Q: What does DD-PBE0 on HSE06 geometries give for a complex of hafnium replacing aluminum and a hydrogen interstitial defect (Hf_Al–H_i) in θ-aluminium oxide (charge -1, spin 1/2, on the Al site with 6 O at a mean 1.93 Å, about Cs symmetry, nucleus: Al with 6 O at 1.86 to 2.06 Å, 3.13 Å from the atom with the most spin, mean of 2 alike) (remark: the isotropic part lacks core polarization)?
A: The a_iso(²⁷Al) is 17.7 MHz and the axial part b of the aluminum-27 hyperfine interaction (A∥ = A_iso + 2b) is 0.97 MHz.

Q: What does r2SCAN on HSE06 geometries give for a complex of titanium replacing aluminum and yttrium replacing aluminum (Ti_Al–Y_Al) in wurtzite aluminium nitride (charge 0, spin 1/2, about Cs symmetry, nucleus: Al with 4 N at 1.88 to 1.92 Å, 2.99 Å from the atom with the most spin) (remark: the isotropic part lacks core polarization)?
A: The a_iso(²⁷Al) is 23.5 MHz and the axial part b of the aluminum-27 hyperfine interaction (A∥ = A_iso + 2b) is 0.88 MHz.